Simulation summary

formula, method, remark, electronic density of states near the Fermi level (within about 0.2 eV) [states/eV per atom]
D022 vanadium trialuminide, PW91, doubtful, 0.204